Calculated properties

| Crystal | Space group | Theory | Remark | Excess enthalpy over a mechanical mixture of C2/m Hf$_{3}$Pt$_{2}$Se$_{10}$ and C2/m Zr$_{3}$Pt$_{2}$Se$_{10}$ [meV per atom] |
|---|---|---|---|---|
| Hf$_{2}$ZrPt$_{2}$Se$_{10}$ | No. 8 | DFT-LDA | doubtful: it includes the strain energy of another functional's geometry | -0.523 |